Computed values

Sc3Ni2Ga9 [Immm]
functional: r2SCAN meta-GGA
formation enthalpy: -0.54 eV per atom